Compound, Space group, Case, Functional, Surface energy γ [J/m2]
NiAuSn (011), Pnma, spin polarisation off, DFT-r2SCAN, 1.09
Zr21S8 (411), I4/m, -, DFT-r2SCAN, 1.66
Cd2Pb2As3P, C2, (001) surface, r²SCAN+rVV10, 0.60
Zn2GeSiP4, I-4, (110) surface, r²SCAN+rVV10, 1.09
Y2Co3Al9 (010), Cmcm, spin polarisation off, DFT-r2SCAN, 1.73
Bi3In2Se7I (001), Pnma, -, r²SCAN+rVV10, 0.24
Er3Fe2Si3 (010), Cmcm, -, DFT-r2SCAN, 1.16
CuHgTe2 (103), I-42d, -, DFT-r2SCAN, 0.28